Computed values

According to r2SCAN-D4//ωB97X-D3(BJ), the gas-phase dissociative electron attachment e⁻ + SiEt(OMe)3 → SiEt(OMe)2⁻ + OCH3 (remark: not checked against measurements) has a 0 K thermochemical threshold energy of 3.90 eV.

According to ωB97M-V//ωB97X-D3(BJ), the gas-phase dissociative electron attachment e⁻ + HfCp2F → HfCp2 + F⁻ (remark: not checked against measurements; a ground state's spin is unsure) has a 0 K thermochemical threshold energy of 3.55 eV.

According to B2GP-PLYP-D3(BJ)//ωB97X-D3(BJ), the gas-phase dissociative ionization e⁻ + SiHF2I → SiF2I + H⁺ + 2 e⁻ (remark: not checked against measurements) has a 0 K thermochemical threshold energy of 17.44 eV.

At the CCSD(T)//ωB97X-D3(BJ) level, the gas-phase dissociative electron attachment e⁻ + SiH3(iBu) → SiH3⁻ + iBu (remark: not checked against measurements) shows a 0 K thermochemical threshold energy of 2.24 eV.

According to CCSD(T)//ωB97X-D3(BJ), the reaction TeS$_2$(g) + e⁻ → TeS⁻(g) + S(g) (remark: not checked against measurements; spin-contaminated) has a 0 K thermochemical threshold energy of 0.51 eV.

At the CCSD(T)//ωB97X-D3(BJ) level, the reaction SbF$_4$(g) + e⁻ → SbF$_3$⁻(g) + F(g) (remark: not checked against measurements) shows a 0 K thermochemical threshold energy of 0.80 eV.

According to B2GP-PLYP-D3(BJ)//ωB97X-D3(BJ), electron-impact ion-pair formation from gas-phase HfF$_4$(AsH$_3$) producing HfF$_4$⁻ and AsH$_3$⁺ (remark: not checked against measurements) has a 0 K thermochemical threshold energy of 9.67 eV.

At the ωB97M-V//ωB97X-D3(BJ) level, the gas-phase ion-pair formation e⁻ + IrCp → Ir⁻ + Cp⁺ + e⁻ (remark: not checked against measurements) shows a 0 K thermochemical threshold energy of 9.83 eV.